DFT results

At the DFT (LDA) level, Cl substituting for S (next to 3 Ti) in TiMoS2Se2 [P3m1] (1 in 8) shows a substitution energy of -0.79 eV.
At the hybrid DFT (HSE06) level, a neutral As-on-Nb antisite (site 5 of 5) in TaNb5As2P4 [P1] (48-atom cell, from the pure elements) (remark: doubtful: it includes the strain energy of another functional's geometry) shows a formation energy of 4.67 eV.
At the hybrid DFT (HSE06) level, the Pd_{Rh} defect in NbRh3 [Pm-3m, no. 221] (16.7% Pd doping) shows a density of states within about 0.4 eV of the Fermi level of 0.469 states/eV per atom.
At the DFT (PBEsol) level, ordered Zn0.25Cd0.75GeN2 [P1, no. 1] (remark: doubtful) shows a hole mass (harmonic mean over directions) of 0.408 m_e.